With DFT (PBE), we obtain for CNNbTi (P3m1) (constrained to the NbWCN lattice) a density of states within about 0.2 eV of the Fermi level of 0.769 states/eV per atom and a mean Fermi velocity of 2.383 10⁵ m/s.